When the etch step (*O)2SiF2 + MeOH(g) → (*O)SiF2(OCH3) + *OH (MeOH breaking the Si-O back bond) on (0001) face of alpha-quartz SiO₂ bearing 9.7 geminal silanols per square nanometer (simulation box with 1.44 nm² in-plane area) is calculated with rev-vdW-DF2//r2SCAN+rVV10 (remark: r2SCAN+rVV10 missed its lab check on barriers; a higher saddle may lie on the way), the reaction barrier measured from the adsorbed initial state is 1.23 eV, the ETS (relative to separated reactants) is 0.45 eV and the backward activation energy Ea,b is 0.70 eV.
We ran r2SCAN+rVV10 on the reaction butanal → C4H8O(H)* (in which the surface's Si-H bond parts, with what it took from the surface in brackets) on Si(100)-(2×1):H with one H per dimer atom (1.18 nm² of surface per supercell) (remark: this method missed its lab check on barriers) and found that its energy barrier with respect to the adsorbed state is 1.16 eV and its apparent activation energy relative to the separated reactants is 0.82 eV.
When the aqueous cleavage of the Si-O bond of Si(CH3)(OH)2-OSi(OH)3 (a cluster model of a low-k organosilicate) by water (3 further explicit waters, in pure water, associative path) is calculated with r2SCAN-D4/SMD//B3LYP-D4 (remark: this method missed its lab check), the relative Gibbs energy of the pre-reactive complex (25 °C, separated reactants as zero) is -4.0 kJ/mol, the Gibbs free energy of the intermediate (adduct) relative to the separated reactants at 25 °C is 89.5 kJ/mol and the Gibbs energy ΔG of the post-reactive complex relative to the reactants at infinite separation (25 °C) is 12.9 kJ/mol.
We ran DFT-r2SCAN on a free-standing 1.04 nm diameter [110] nanowire of Mo (Im-3m) (24 atoms per repeat) (remark: not checked against measurements; magnetic here, unlike the bulk, perhaps spuriously) and found that its energy per atom relative to the bulk crystal at 0 K is 1.245 eV atom⁻¹ and its (E − E_bulk)/A at 0 K (A the nominal surface area) is 3.30 J/m^2.